First-principles data

| Crystal | Space group | Theory | Remark | Energy of mixing from Sc2Zr3Co2 and Sc2Hf3Co2 in the C2/m structure [meV/atom] |
|---|---|---|---|---|
| Sc4Hf5ZrCo4 | P1, triclinic | WC | doubtful: it includes the strain energy of another functional's geometry | 1.474 |